Simulation summary

According to DFT-PBEsol, Hf2SnSiO8 (P-1) (remark: doubtful: the cell and its end members may not have kept one structure) has a ΔE_mix vs. R-3 Sn3SiO8 and R-3 Hf3SiO8 of 0.516 meV atom⁻¹. According to DFT-r2SCAN, HfSn2SiO8 (P-1) (remark: doubtful: it includes the strain energy of another functional's geometry) has a ΔE_mix vs. R-3 Sn3SiO8 and R-3 Hf3SiO8 of -4.419 meV atom⁻¹.